First-principles data

formula  case  method  remark  result
a free-standing (101) film of 8 cation layers cut from polar orthorhombic (Pca21) ZrO2  polar axis c, at +3% biaxial strain, bare  r²SCAN on r²SCAN+rVV10 geometries  not checked against measurements; includes the effect of the field from its faces' net charge; it may have no barrier to the lower form; only metastable  slab excess energy over the equally strained bulk, divided by the combined area of both faces 1.654 J/m2; relative energy (unstrained monoclinic P21/c bulk taken as zero) 608.7 meV per cation
isolated slab with 5 metal-atom layers built from bulk ferroelectric Pca21 HfO2 in the (111) orientation  P ∥ c, F⁻(ads) on the P+ face and substitutional F_O on the P− face, 2 of each per 45 Å² cell  r²SCAN on r²SCAN+rVV10 geometries  not checked against measurements; includes the effect of the field from its faces' net charge  slab excess energy over the bulk crystal and isolated HF and H2O at 0 K, divided by the combined area of both faces 0.454 J/m2; energy with respect to the bulk monoclinic (P21/c) phase and isolated HF and H2O molecules at 0 K 189.1 meV per cation; total-energy change from the pristine slab per charge pair introduced at the surfaces, with HF as reactant and H2O as product (negative = exothermic) -2.936 eV
unsupported 6-cation-layer Hf0.5Zr0.5O2 (001) slab cleaved from the tetragonal P42/nmc phase  indexed on a 3.6 × 3.6 × 5.2 Å cell, Hf and Zr in alternate planes, in-plane lattice relaxed, with areas as cut, bare  HSE06 on r²SCAN+rVV10 geometries  not checked against measurements; the film left that phase as it relaxed, and what it became depends on the search  surface excess energy per unit area relative to the parent crystal, averaged over both sides 0.806 J/m2; relative energy with the bulk monoclinic (P21/c) phase set to zero 339.3 meV per cation; absolute difference in E_vac between the top and bottom surfaces 0.00 eV